First-principles data

| Formula | Symmetry | Method | Result |
|---|---|---|---|
| CuLuO3 | C2/m | r²SCAN+U | V/N 11.8 A^3/atom |
| Hf3S5 | P-1 | r²SCAN+rVV10 | volumetric mass density 7.02 g cm⁻³; formation energy ΔEcp relative to the most competing phases 0 meV/atom; E_coh 6.23 eV atom⁻¹; density of states at the Fermi level 0.30 per eV per atom |
| RuSiO4 | P-421m | DFT (r2SCAN) | volumetric mass density 5.85 g cm⁻³; formation energy ΔEcp relative to the most competing phases 124 meV/atom; E_coh 5.70 eV atom⁻¹ |
| VMnMg2O4 | I-4m2 | r²SCAN+U | total magnetic moment per atom 0.00 μB per atom |
| CoYB2O6 | R3 | r²SCAN+U | E_form -2.47 eV atom⁻¹ |
| CrIn2O3 | Cm | r²SCAN+U | E_form -1.65 eV atom⁻¹ |
| GaNi6Co | P-6m2 | DFT (r2SCAN) | V/N 10.8 A^3/atom |
| NiCuF8 | Imm2 | DFT (r2SCAN) | V/N 10.9 A^3/atom |